PBEsol run on wurtzite-type ZnO with cadmium substituted on 8.33% of the cation sites, film orientation (0001), 0% biaxial strain, Zn44Cd4O48 simulation cell, one quasi-random structure (remark: not checked against measurements; the gap is narrow, which makes responses unsure) finished: squared thickness-mode coupling factor k_t² = 7.4 %
LDA run on layered hexagonal (held flat) GaN with Zn on 8.33% of the cation sites and Zr on 8.33% of the cation sites, clamped to the wurtzite phase's (0001) plane at +2% biaxial strain, one quasi-random Ga40Zn4Zr4N48 cell (remark: not checked against measurements) finished: a = 3.261 Å, lattice constant c = 4.812 Å